K segregated at the Σ5 (310)[001] symmetric tilt grain boundary in fcc Au, substituted for Au where the boundary is most open, one solute atom per 0.54 nm² of grain boundary by DFT-r2SCAN (remark: this method missed its lab check) => E_seg relative to a substitutional site in bulk Au (negative if bound) -1.30 eV